First-principles data

## cubic Fe₃Cr (Pm3̄n)
r²SCAN results
magnetization M: 1.39 μ_B/atom

## Y2MgCo (P4/mmm)
r²SCAN results
magnetization M: 0.26 μ_B/atom

## orthorhombic La₃Si (Cmcm)
r²SCAN results
magnetization M: 0.00 μ_B/atom

## orthorhombic CrVB (Cmcm)
r²SCAN results
magnetization M: 0.00 μ_B/atom